First-principles data

Task: estimate the r2SCAN+rVV10 result for CaLaSb in I4/mmm.
Answer: shear modulus G 32.9 GPa, Young's modulus of elasticity 81.3 GPa, Poisson's ratio 0.23, crystal density 5.24 g cm⁻³, bulk modulus of elasticity 50.9 GPa and universal elastic anisotropy index 0.59

Q: What does r2SCAN+rVV10 shifted to the HSE06 gap give for the cobalt tantalum telluride CoTaTe2 in P3m1, #156?
A: The refractive index perpendicular to the c axis at 589 nm is 4.16 and the RI at 589 nm (along c) is 3.30.

Task: estimate the DFT (r2SCAN) result for the Ba-Tl compound BaTl3 in Cmcm, #63.
Answer: Tl–Tl nearest-neighbor distance 3.24 Å and shortest Ba–Tl bond length 3.58 Å

Q: What does DFT (r2SCAN) give for germanium(IV) sulfate in R3, #146?
A: The splitting of the top two valence bands is 0.00 eV.